RPBE on rescaled rev-vdW-DF2 geometries predicts that the Pt_Si defect 5.0 Å beneath the Si/Ti-terminated (210) surface of TiSi (setting with a > c > b) (remark: the same calculation in rev-vdW-DF2 missed its lab check on pure metals) has a formation energy of substitutional Pt on the Si site (referenced to the elemental solids) of 0.36 eV.